DFT results

Cr2Hf2C3 (C2/m), (001) surface, 4.8 Å film; r²SCAN; DOS within ~0.2 eV of E_F 0.504 states/eV per atom; spin polarization P close to the Fermi level 33.40 %; maximum local spin moment 2.501 μB